When CH dissociation (CH* → C* + H*) on Rh(211) with atomic carbon preadsorbed at 5.6 nm⁻² (1.07 nm² surface supercell) is calculated with harmonic transition-state theory on RPBE//rev-vdW-DF2 (remark: the layer rearranges into a lower form than its reference; the layer has a lower arrangement that the search missed; the surface itself rearranges; counts from the reactant's rearranged layer), the log10 of the forward rate coefficient in s⁻¹ at 200 °C is 1.6, the log10 of the forward rate coefficient in s⁻¹ at 300 °C is 3.6, the log10 of the forward rate coefficient in s⁻¹ at 400 °C is 5.1 and the log10 of the reverse reaction rate per site in s⁻¹ at unit coverages and 300 °C is 7.5.
We ran r2SCAN+rVV10 on the reaction (O)2Sn(NMe2)2* + H2O → (O)2Sn(NMe2)(OH)* + HNMe2 (co-reactant's ligand exchange; following O-H* + Sn(NMe2)4 → O-Sn(NMe2)3* + HNMe2 and then O-H* + O-Sn(NMe2)3* → (O)2Sn(NMe2)2* + HNMe2; the grafted Sn is bonded to two O of the surface) on a-SiO$_2$ at a surface coverage of 4.1 OH/nm² (1.45 nm² surface cell) (remark: one patch of a glass that a learned potential made; so low a frequency is only rough) and found that its lower bound on the magnitude of the unstable-mode frequency at the transition state is 56 1/cm.
We ran HISS on H interstitial near the m-ZrO$_2$(001)/a-SiO$_2$ interface (amorphous SiO$_2$ layer, 0.7 Å away from interface 1, bonded to 1 oxygen when the charge is +1 and to 1 silicon when it is -1) (remark: one site in one model; one charge is only metastable; its depth differs with its charge; the same calculation in HSE06 missed its lab check) and found that its Fermi level above the monoclinic ZrO$_2$ VBM at which charge states +1 and 0 have equal formation energy is 7.12 eV.
We ran r2SCAN molecular dynamics on the recoil ejection of Hf from the surface of hydroxylated monoclinic HfO2(001), with 7.6 bridging OH per nm², then modified (OH replaced by F: 5.7 per nm²) (out-of-plane outward kick to Hf, surface bonds 4 Hf-O and 2 Hf-F, 1.16 Å below the highest atom, 1.06 nm² cell, T 0 K) (remark: not checked against measurements; may be off, as the trajectory didn't conserve energy well; it passes close to another atom; from the kinematics of one elastic head-on hit from behind, so not a sputtering threshold) and found that its E$_{min}$ for He ions to deliver the threshold recoil is 244 eV, its E$_{min}$ for Ne ions to deliver the threshold recoil is 57.4 eV, its E$_{min}$ for Ar ions to deliver the threshold recoil is 35.0 eV, its E$_{min}$ for Kr ions to deliver the threshold recoil is 24.1 eV, its E$_{min}$ for Xe ions to deliver the threshold recoil is 21.4 eV and its threshold electron energy for knock-on ejection is 904 keV.
When a W-on-In substitution ($\mathrm{W_{In}}$) in zinc blende indium phosphide in F$\bar{4}$3m (charge state q = 0, spin S = 1/2) is calculated with r2SCAN + T-matrix (remark: not checked against measurements; leaves out scattering by the defect's spin or reorientation; sensitive to a small gap between the defect's levels), the frequency of the lowest phonon-scattering resonance, sharp or broad, determined from scattering phase shifts is 2.9 THz.
When an O atom (bonded to C, and to Ga of the surface) of intact adsorbed acetic acid on clean In$_{0.5}$Ga$_{0.5}$As(110) slab (0.69 nm⁻² coverage) is calculated with r2SCAN ΔSCF on r2SCAN+rVV10 geometries (remark: not checked against measurements; the alloy is an ordered stand-in; less sure, as electrons probably drifted into a level that the hole pulls down), the O 1s core-level shift (CLS) from the line of O bound to C in gas-phase AcOH is -0.49 eV and the final-state contribution to the O 1s core-level shift relative to O bonded to C in gas-phase AcOH is -2.38 eV.
When WCl$_5$ adsorbed on the clean Ti(0001) surface (coverage 0.84 × 10¹⁴ cm⁻², molecular state) is calculated with r2SCAN+rVV10 (remark: the slab's magnetism is unchecked; the slab's magnetism is probably much exaggerated; at best metastable, as a reacted form is lower in r2SCAN+rVV10), the adsorption-induced work function change is 0.86 eV and the magnitude of the net Hirshfeld spin moment on the adsorbate is 0.15 Bohr magnetons.
We ran r2SCAN on a defect pair of a Si-on-Y substitution and a Ca-on-Y substitution ($\mathrm{Si_{Y}}$–$\mathrm{Ca_{Y}}$) in cubic yttrium oxide in Ia$\bar{3}$ (charge 0, C1 symmetry, local vibrational mode: the 3rd highest of 4, mainly a stretch of O-Si) (remark: its lab check passed, but had no case like this) and found that its change in harmonic wavenumber when the defect's silicon-28 atom is replaced by silicon-30 is -9.4 1/cm and its ¹⁶O → ¹⁸O isotope shift of the harmonic frequency for an O atom 1.69 Å from the defect Si atom is -15.5 1/cm.
We ran LDA on a parallel bilayer of MoSi$_2$N$_4$ midway between AbBcBbA BcCaCcB and AbBcBbA CaAbAaC stacking (out-of-plane pressure of 2 GPa, stacking labeled bottom to top, anions in uppercase) (remark: not checked against measurements) and found that its energy (enthalpy) relative to AbBcBbA BcCaCcB stacking is 17.96 meV per unit cell and its interlayer spacing d (between the facing atomic planes) is 2.885 Å.
We ran rev-vdW-DF2 on r2SCAN+rVV10 geometries on the reaction Si-CH3 + H2S → Si-SH + CH4 of one molecule with one Si-CH3 bond in porous OSG low-k dielectric (SiCOH) with Si:CH3 = 3:2 (represented by Si$_{27}$C$_{18}$O$_{45}$H$_{54}$) (at one 1.84 Å Si–C linkage selected for a low-energy saddle point, target Si bonded to 3 O and 1 C, leaving C to 3 H and 1 Si, with Si–C–X angles of 111°, 111° and 111°) (remark: not checked against measurements; the glass is a bond-switching model) and found that its pre-reactive complex energy relative to the separated reactants (free molecule and empty glass) is -0.39 eV.
When the reaction Mo(N(CH3)2)4* → Mo(CH3NCH2)(N(CH3)2)3* + H* on Mo(321) precovered with 10.8 H per nm² (1.67 nm² surface supercell) is calculated with rev-vdW-DF2 (remark: this method missed its lab check on clean surfaces' barriers; the barrier may be too low, as DFT didn't follow the whole path), the activation energy from the adsorbed reactant is 0.43 eV, the saddle-point energy with respect to the gaseous reactant is -2.48 eV and the transition-state destabilization relative to the clean surface, both energies referenced to the gas (positive = less stable) is 1.35 eV.
We ran DD-r2SCAN on an As-on-O substitution ($\mathrm{As_{O}}$) in wurtzite zinc oxide in P6$_3$mc (spin state with total moment 0 μB for defect charge +3 and 1 μB for defect charge +2) (remark: it has rearranged away from the named sites; the same atoms are lower as another defect; a lower electronic state was found; one charge is never the lowest (negative U); such values missed their lab check) and found that its Franck–Condon energy E$_{FC}$ in final charge state +3, from the ground-state geometry of initial charge state +2 is 1.92 eV.
We ran r2SCAN ΔSCF on r2SCAN+rVV10 geometries on a C atom (bonded to H, O and 2 C; C-O 1.42 Å, C-C 1.52 Å) of intact adsorbed Ti(OiPr)4 on bare Cu(111) surface (0.67 nm⁻² coverage) (remark: not checked against measurements; the hole is probably overscreened in this small cell; a charge-transfer final state, so the main line may lie higher) and found that its core-level C 1s binding-energy shift (relative to C bonded to H, O and 2 C in gaseous Ti(OiPr)4, after adding the adsorbate-free surface's work function) is 1.06 eV and its final-state (screening) part of the C 1s shift (relative to C bonded to H, O and 2 C in gaseous Ti(OiPr)4, after adding the adsorbate-free surface's work function) is -1.20 eV.
We ran r2SCAN+rVV10 on a short-circuited W(110)/wurtzite Al$_{0.67}$Sc$_{0.33}$N(0001)/W(110) capacitor (10 cation planes thick, ordered alloy with zigzag chains of the rarer cation, bcc W strained to fit the film, abrupt single-domain model, at the interface that the polarization points toward) (remark: not checked against measurements) and found that its interface distance d from the film's terminal cations to the electrode's first atomic layer is 2.61 Å, its Δz$_{buckling}$ (first electrode layer) is 0.37 Å, its electrode Bader charge (half nearest the interface) is -3.73 e/nm², its mean N Bader charge (outermost N sites of the film) is -2.21 e and its furthest extent of the film's nitrogen beyond its last cation layer towards the electrode is -0.30 Å.
We ran harmonic transition-state theory on rev-vdW-DF2 on the reaction Cu(hfac)* → Cu(CF3C(O)CC(CF3)O)* + H* on Al/Cu-terminated θ-CuAl2(101) (hfac: hexafluoroacetylacetonate) (remark: this method missed its lab check on barriers; the barrier may be too low, as DFT didn't follow the whole path) and found that its log10 of the forward rate coefficient in s⁻¹ at 200 °C is -4.4, its log10 of the forward rate coefficient in s⁻¹ at 300 °C is -1.3, its log10 of the forward rate coefficient in s⁻¹ at 400 °C is 1.0 and its log10 of the reverse reaction rate per site in s⁻¹ at unit coverages and 300 °C is 2.1.
When amorphous Ru$_{50}$Zr$_{50}$ with one Ru atom replaced by Si (site-averaged) is calculated with r2SCAN (remark: not checked against measurements; a learned potential made the glass; sites were chosen for an easy hop of the host's atom), the impurity–vacancy binding energy with a neighboring V_Ru (positive values mean attraction) is -0.04 eV and the energy barrier for hopping into an adjacent Ru vacancy is 1.49 eV.
When B on Ga's site next to a vacancy of As in zinc-blende GaAs in F-43m (charge +1, Cs symmetry) is calculated with r2SCAN, the average B–As bond length (3 bonds of the defect B, 64-site supercell, single k-point) is 2.057 Å and the net μ$_{spin}$ is 0 Bohr magnetons.
When a Sb monovacancy ($\mathrm{V_{Sb}}$) in zinc blende gallium antimonide in F$\bar{4}$3m (charge +1, atom: Sb with 4 Ga at 2.61 to 2.69 Å, 4.4 Å from the defect) is calculated with r2SCAN, the ground-state Bader charge of Sb is -0.31 e and the Δq$_{Bader}$(Sb) relative to the pristine bulk is 0.00 e.
We ran PBEsol on the band of the rock of CH3 bonded to N (the 2nd highest in wavenumber of 3 such; one mode per cell) at the reacting site after the step N-Hf(NH2)(NMe2)2* + NH3 → N-Hf(NH2)2(NMe2)* + HNMe2 (earlier: Hf(NMe2)4 binds at N-H and loses NMe2 as HNMe2, then NH3 replaces the grafted group's NMe2 with NH2, releasing HNMe2) on β-Si3N4(0001) with 6.0 NH2 and 6.0 NH per nm² (1.5 nm² cell) (remark: not checked against measurements; another conformer than in r2SCAN+rVV10; the product may have lower forms) and found that its infrared intensity I$_⊥$ (per cell, field perpendicular to the surface plane) is 2.3 km/mol.
We ran LAK on r2SCAN geometries on an In atom (bonded to 5 O; 3.84 Å from the defect) at an O vacancy (charge 0; the missing O was bonded to 2 In and 2 Ga; nearest metals Ga at 1.6 Å, In at 2.1 Å, Ga at 2.2 Å, In at 2.4 Å and Ga at 3.4 Å) in amorphous In-Ga-O with In:Ga = 2:1 (remark: such values missed their lab check, which had only other elements; a learned potential made the glass; the structure isn't a minimum in HSE06) and found that its indium-115 quadrupolar coupling C_Q is 139 MHz.
We ran HISS on C in an interstitial position ($\mathrm{C_{i}}$) in m-zirconia (net magnetization 1 μB (q = -1), 0 μB (q = -2), metastable geometry for q = -2) (remark: one charge is never the lowest (negative U); the host also self-traps holes; such barriers missed their lab check, and real ones can be far lower) and found that its Marcus-theory energy barrier to hole capture, initial charge -2 is 1.91 eV.
We ran r2SCAN on a Zn atom (bonded to 4 O; 3.04 Å from the defect) at interstitial H (charge -1; as a hydroxyl; nearest metals Zn at 2.5 Å, Zn at 2.6 Å, Ga at 2.7 Å, In at 2.9 Å and Zn at 3.0 Å) in amorphous In-Ga-Zn oxide (In:Ga:Zn = 1:1:2) (remark: not checked against measurements; a learned potential made the glass; metals trap two of the electrons, and in HSE06 such forms are almost never as stable as charge +1; includes a lasting rearrangement of the glass; without the cell's charged background, about 0.2 eV higher per unit of positive charge; with the core hole its sign may differ) and found that its Zn 1s binding energy shift without final-state effects, relative to the Zn average in the defect-free film is -0.15 eV and its ΔE$_B$(Zn 1s, initial state) with respect to the same site in the defect-free cell is 0.26 eV.
We ran ωB97M-V/SMD//B3LYP-D4 on the aqueous cleavage of the Ge-O bond of Ge(OH)-OGeOH (a cluster model of GeO) by HF with H3O⁺ (3 further explicit waters, etchant at 1 mol/L, its parts already together, associative path) (remark: this method missed its lab check; in ωB97M-V/SMD it lies below a neighboring minimum, so is no barrier from that side) and found that its G(TS3, H transfer) − G(isolated reactants) at 25 °C is -42.9 kJ mol⁻¹.
When an I atom (bonded to Si, and to Ti of the surface; one of 2 alike) of intact adsorbed SiH2I2 on clean anatase TiO$_2$(101) surface (0.86 nm⁻² coverage) is calculated with PBEsol ΔSCF on r2SCAN+rVV10 geometries (remark: not checked against measurements; at best metastable, as a reacted form is lower), the I 3d5/2 core-level shift (CLS) from the line of I bound to Si in gas-phase SiH$_2$I$_2$ is -0.49 eV.